According to LAK ΔSCF on r²SCAN geometries, an O atom (neighbours Ga at 1.84 Å (which has 4 O), Ga at 1.89 Å (4 O), In at 2.25 Å (4 O), Zn at 2.44 Å (4 O); 2.61 Å from the defect) at an O vacancy holding two H (charge 0; as two H on metals; the missing O was bonded to 2 In and 1 Zn; nearest metals In at 2.1 Å, In at 2.5 Å, Zn at 2.5 Å, Zn at 2.6 Å and Zn at 3.7 Å) in amorphous InGaZnO4 with a low mass density of 4.75 g cm⁻³ (remark: not checked against measurements; a learned potential made the glass) has a ΔBE(O 1s) relative to the O mean in the defect-free film of 0.05 eV.